DFT results

hydroxylated α-cristobalite SiO2(101) (single silanols, 4.9 OH/nm²), C atom (bonded to H, 2 C and Y; one of 15 alike) of intact adsorbed YCp3, adsorbed at an areal density of 0.61/nm² | PBEsol ΔSCF on r²SCAN+rVV10 geometries (remark: its lab check passed, but had no case like this) | C 1s binding energy (referenced to the vacuum level of the adsorbate-free surface, calibrated to one measured line) 289.20 eV